When a (100) slab of LaCuNiGe$_{2}$ (space group I-4m2, #119) (6.3 Å film) is calculated with DFT (PBEsol), the calculated VBM–CBM gap is 0.00 eV.
When Ag$_{2}$GeTe$_{3}$ (space group Cmc2$_{1}$, #36) is calculated with HISS, the calculated VBM–CBM gap is 1.01 eV. In the lab, Ag2GeTe3 (phase not stated) shows a band gap of 0.25 eV (thermal gap, transport).
We ran DFT (LDA) on a (110) slab of W$_{4}$Rh$_{5}$Zn (space group P4/mmm, #123) (7.8 Å film) and found that its calculated VBM–CBM gap is 0.00 eV.
When a (10-10) slab of PdSn (space group P6$_{3}$/mmc, #194) (3.5 Å film) is calculated with hybrid DFT (HSE06), the calculated VBM–CBM gap is 0.00 eV. When bulk PdSn (B31, Pnma) is measured, the band gap is 0 eV (a metal, no gap).
When a free-standing 2D crystal of TaSe$_{2}$H (space group R3m, #160) (3 layers) is calculated with HSE12s, the calculated VBM–CBM gap is 2.50 eV.
We ran DFT (LDA) on Ta$_{3}$Au$_{2}$ (space group I4/mmm, #139) and found that its calculated VBM–CBM gap is 0.00 eV.
When Mg$_{2}$C$_{3}$ (magnesium sesquicarbide) (space group Pnnm, #58) is calculated with DFT (r2SCAN), the calculated VBM–CBM gap is 1.99 eV.
When the (11-20) surface of PtNi2Si4 (space group R-3m) (5.5 Å film) is calculated with SCAN+rVV10, the calculated VBM–CBM gap is 0.00 eV.
We ran hybrid DFT (HSE06) on a (001) slab of YScN$_{2}$ (space group I4$_{1}$/amd, #141) (7.0 Å film) and found that its calculated VBM–CBM gap is 1.33 eV.
When W$_{2}$Sn$_{2}$TeS$_{7}$ (space group P1, #1) is calculated with hybrid DFT (HSE06), the calculated VBM–CBM gap is 0.00 eV.
When a (100) slab of K$_{3}$H$_{2}$F (space group Immm, #71) (7.7 Å film) is calculated with r2SCAN+rVV10, the calculated VBM–CBM gap is 3.17 eV.
When a (110) film of IrRhZnSn (about 9 Å thick, with Pt for the outermost Ir) is calculated with hybrid DFT (HSE06), the calculated VBM–CBM gap is 0.00 eV.
We ran HSEsol on Hf$_{5}$N$_{4}$ (space group I4/m, #87) and found that its calculated VBM–CBM gap is 0.00 eV.
When a (100) slab of InGa$_{2}$P$_{3}$ (space group C2/m, #12) (17.9 Å film) is calculated with hybrid DFT (HSE06), the calculated VBM–CBM gap is 1.15 eV.
When ZrTi$_{2}$N$_{3}$ (space group C2/m, #12) is calculated with DFT (r2SCAN), the calculated VBM–CBM gap is 0.00 eV.
When V$_{3}$Ru (space group Cmcm, #63) is calculated with HSE03, the calculated VBM–CBM gap is 0.00 eV.
We ran DFT (r2SCAN) on a (101) slab of Sc$_{3}$Co$_{2}$Zn (space group P4/mmm, #123) (11.8 Å film) and found that its calculated VBM–CBM gap is 0.00 eV.
When NbWMo2 (space group F-43m) is calculated with DFT (LDA), the calculated VBM–CBM gap is 0.00 eV.
We ran DFT (PBEsol) on the (100) surface of Fe2PdAl2B2 (space group Cmmm) (4.3 Å film) and found that its calculated VBM–CBM gap is 0.00 eV.
We ran hybrid DFT (HSE06) on the (001) surface of BaY3Ru (space group Pmma) (19.9 Å film) and found that its calculated VBM–CBM gap is 0.00 eV.
When a (001) slab of Pd$_{2}$In (space group Pnma, #62) (16.5 Å film) is calculated with HSE12s, the calculated VBM–CBM gap is 0.00 eV.
We ran AM05 on a (110) slab of Zr$_{2}$NbBi (space group P4/mmm, #123) (7.8 Å film) and found that its calculated VBM–CBM gap is 0.00 eV.
We ran MS-PBEl on YScSe$_{2}$ (space group P-3m1, #164) and found that its calculated VBM–CBM gap is 0.00 eV.
We ran HISS on Ba$_{3}$RhC$_{3}$N$_{3}$ (space group P6$_{3}$/m, #176) and found that its calculated VBM–CBM gap is 1.02 eV.